r²SCAN-L run on In3Sc5 in Cmmm, no. 65 finished: density of states N(E) averaged over approximately EF ± 0.2 eV = 1.258 states/eV per atom
PET-OMat-S (machine-learned potential) run on CuGeSm in Cmcm, no. 63 finished: incompressibility = 83 GPa
SCAN+rVV10 run on MgPt2 in Fd-3m, no. 227 finished: density of states N(E) averaged over approximately EF ± 0.2 eV = 0.679 states/eV per atom
r2SCAN meta-GGA run on Hf2IrPdSi2 in Pmn21, no. 31 finished: cell volume per atom = 15.8 A^3/atom
TM run on AlFe2Hf in P4/mmm, no. 123, ordered P4/mmm structure with 67% unlike-atom pairs finished: magnetic moment per atom = 0.18 μ_B/atom
r2SCAN meta-GGA run on Hf3Zr2MnGaSb2 in Amm2, no spin finished: length of lattice vector a = 3.772 Å, unit-cell parameter b = 13.09 Å, length of lattice vector c = 7.617 Å, volumetric mass density = 9.594 g/cc, average nearest-neighbour interatomic distance = 2.743 Å
DFT (PBEsol) run on CoPt6Ni5 in Cmmm finished: length of lattice vector a = 3.782 Å, unit-cell parameter b = 11.37 Å, length of lattice vector c = 7.175 Å, volumetric mass density = 16.39 g/cc, average nearest-neighbour interatomic distance = 2.599 Å
GFN1-xTB (tight binding) run on brookite O2Ti finished: harmonic average of the effective mass of holes over crystal directions = 3.035 m_0 [lab value: O2Ti (anatase, I41/amd): hole mass = 0.8 m_e (298 K)]